DFT results

compound, case, theory, remark, result
SiHF2* → SiHF* + F* on Ru(0001), -, RPBE//rev-vdW-DF2, further bonds break past the saddle, activation energy (E_a) relative to the adsorbed reactant state 1.28 eV
SiH4* → SiH3* + H* on Si-terminated CoSi2(111) with 16.1 Si/nm² preadsorbed, 1.12 nm² cell, RPBE//rev-vdW-DF2, "the reactant is unbound in this method, so this means little", activation energy (E_a) relative to the adsorbed reactant state 0.76 eV
CHC* → C2* + H* on Mo(110), -, rev-vdW-DF2, this method missed its lab check, activation energy (E_a) relative to the adsorbed reactant state 1.00 eV
reaction MoH2Cp2* → MoH2(cyclo[CCHCHCHCH])(Cp)* + H* on Si-terminated hexagonal MoSi2(10-11), -, optB88-vdW//rev-vdW-DF2, the same calculation in rev-vdW-DF2 missed its lab check, activation energy (E_a) relative to the adsorbed reactant state 1.03 eV; transition-state energy relative to the gas-phase reactant -0.31 eV
SiCH3* → CH3* + Si* on Ir(111), -, r²SCAN+rVV10//rev-vdW-DF2, the same calculation in rev-vdW-DF2 missed its lab check, activation energy (E_a) relative to the adsorbed reactant state 1.58 eV
Ti(HCl)(NH2)Cl2* formation from Ti(NH3)Cl3* on N/Ti-terminated TiN(100), -, optB88-vdW//rev-vdW-DF2, the same calculation in rev-vdW-DF2 missed its lab check; further bonds break past the saddle, activation energy (E_a) relative to the adsorbed reactant state 1.83 eV
elementary step Ti(CH3)Cl3* + * → Ti(CH2)Cl3* + H* on C54-TiSi2(111) with Si termination, -, RPBE//rev-vdW-DF2, -, activation energy (E_a) relative to the adsorbed reactant state 1.23 eV; transition-state energy relative to the gas-phase reactant 1.32 eV
SiBrI(a) → SiBr(a) + I(a) on the Si-terminated (112) face of the tetragonal polymorph of WSi2, -, optB88-vdW//rev-vdW-DF2, the same calculation in rev-vdW-DF2 missed its lab check; the saddle is mainly another motion than the bond's breaking, activation energy (E_a) relative to the adsorbed reactant state 0.08 eV
scission of Al(CH3)Br* into Al(CH3)* and Br* on γ-TiAl(110) terminated by Al, -, r²SCAN+rVV10//rev-vdW-DF2, the same calculation in rev-vdW-DF2 missed its lab check; the slab's lower magnetic state isn't used, activation energy (E_a) relative to the adsorbed reactant state 0.11 eV
cyclo[CCH2CH2CHCHCHCH2CH]* → cyclo[CCCH2CH2CHCHCHCH2]* + H* on Rh(211), -, r²SCAN+rVV10//rev-vdW-DF2, the same calculation in rev-vdW-DF2 missed its lab check; the slab's lower magnetic state isn't used, activation energy (E_a) relative to the adsorbed reactant state 0.28 eV
reaction Ni(Me-amd)2* → Ni(CH3NC(CH3)NCH2)(Me-amd)* + H* on Ni/Si-terminated NiSi(111), "Me-amd: N,N'-dimethylacetamidinate", rev-vdW-DF2, this method missed its lab check, activation energy (E_a) relative to the adsorbed reactant state 1.41 eV; transition-state energy relative to the gas-phase reactant -3.47 eV
"decomposition SiHF3* → SiF3* + H* over Si-terminated IrSi(011), indexed with b < a < c", -, RPBE//rev-vdW-DF2, "the reactant is unbound in this method, so this means little", activation energy (E_a) relative to the adsorbed reactant state 0.28 eV